First-principles data

r2SCAN predicts that magnesium at the Σ5 (310)[001] symmetric tilt grain boundary in fcc copper (one solute per 0.81 nm² of boundary area) (remark: only its sign was checked against measurements) has a change in ideal work of separation per segregant atom, Rice-Wang thermodynamic model, segregant remaining at its as-fractured site (negative if embrittling) of 0.19 eV and a work of separation with solute minus that without, per area (solute not moved to another surface site after cleavage) of 0.04 J m⁻².

PBEsol gives substitutional P on Si sites at the (114)[1-10] symmetric tilt grain boundary of C11b-MoSi2 (one solute per 0.81 nm² of boundary area) (remark: not checked against measurements; the fracture surfaces are metastable) a change in ideal work of separation per segregant atom, Rice-Wang thermodynamic model, segregant remaining at its as-fractured site (negative if embrittling) of -0.29 eV.